{"compound": "cubic PdTi4S8", "space_group": "F-43m", "system": "neutral titanium-site vacancy (V_{Ti}), relative to the pure elements, supercell of 52 atoms", "method": "r2SCAN meta-GGA", "energy of formation [eV]": 5.62}
{"compound": "hexagonal BeO", "space_group": "P63/m", "system": "(0001)-oriented surface, 8.3 Å thick layer", "method": "HSE06 hybrid DFT", "ionization potential [eV]": 8.57}
{"compound": "hexagonal Pb3Zr5As", "space_group": "P63/mcm", "system": "neutral lead-site vacancy (V_{Pb}), relative to the pure elements, supercell of 36 atoms", "method": "r2SCAN meta-GGA", "energy of formation [eV]": 3.50}
{"compound": "LaCo4B4", "space_group": "P42/n", "system": "Sr substituting for La, 1 in 4", "method": "r²SCAN+SOC", "remark": "doubtful: it includes the strain energy of another functional's geometry", "substitutional energy [eV]": 1.00}